First-principles data

rVV10 run on PtNO2F6 (Cmmm), at 1.5 GPa (remark: without LO-TO splitting) finished: top zone-centre optical mode = 2315 cm^-1
DFT-PBEsol run on Hg7S5Se2 (No. 160) finished: elastic stiffness coefficient c44 = 13.13 GPa, VRH Poisson's ratio = 0.378, aggregate compressional wave velocity VP = 3.162 km/s, polycrystalline transverse sound velocity = 1.401 km/s, Debye temperature derived from elastic moduli = 158.3 K
rVV10 run on SrZnAsI (No. 166) finished: bulk modulus = 27 GPa
r²SCAN+D3(BJ)-ATM run on Cd3ZnO4 (No. 215), -0.5% (110) biaxial strain finished: ΔE vs. the undeformed cell = 0.281 meV/atom, ⟨σ∥⟩ (tension positive) = -0.597 GPa
DFT-r2SCAN run on In4P2AsSb (No. 156), -2% (0001) biaxial strain finished: ΔE vs. the undeformed cell = 8.964 meV/atom, ⟨σ∥⟩ (tension positive) = -2.579 GPa
PET-MAD-S 1.6 (machine-learned potential) run on InCu4Sn (No. 216) finished: aggregate compressional wave velocity VP = 3.897 km/s, polycrystalline transverse sound velocity = 1.838 km/s, Debye temperature derived from elastic moduli = 250.0 K
r²SCAN+D3(BJ) run on Mo4Se5STe2 (No. 1) finished: theoretical density = 6.875 g cm⁻³, average nearest-neighbor distance = 2.516 Å, cell length a = 6.683 Å, b-axis lattice constant = 6.683 Å, unit-cell edge length c = 6.933 Å, average distance from the Mo site to its 6 nearest neighbors = 2.559 Å
DFT-PBEsol run on MgHfAgZn (No. 216) finished: bulk modulus = 102 GPa
DFT (LDA) run on Ca4Bi2O (No. 139) finished: atomic volume = 24.8 Å^3/atom
DFT (LDA) run on AgGa3As2Te2 (No. 115) (remark: without LO-TO splitting) finished: top zone-centre optical mode = 257 cm^-1
WC run on TaPd2 (No. 71), (100) in-plane biaxial strain of -2.25%, no out-of-plane cell relaxation finished: calculated electronic band gap = 0.00 eV
DFT-PBEsol run on NbRu2 (No. 139) finished: D(E) averaged from about 0.2 eV below to about 0.2 eV above EF = 0.852 states/eV per atom, mean carrier speed at the Fermi energy = 4.206 10⁵ m/s, VRH shear modulus G = 74.60 GPa, E_Hill = 204.7 GPa, elastic stiffness coefficient c11 = 502.0 GPa, elastic stiffness coefficient c12 = 118.2 GPa
DFT-PBEsol run on Li3H2F (P-3m1) finished: bulk modulus = 46 GPa
HSE06+D3(BJ) run on Pt3Te5Se (No. 146) finished: calculated electronic band gap = 0.00 eV
DFT (LDA) run on Si3GeSn2 (No. 119) finished: formation energy = 0.13 eV/atom
DFT-r2SCAN run on Ra2LaPO6 (Fm-3m) (remark: doubtful) finished: electron effective mass = 1.63 m0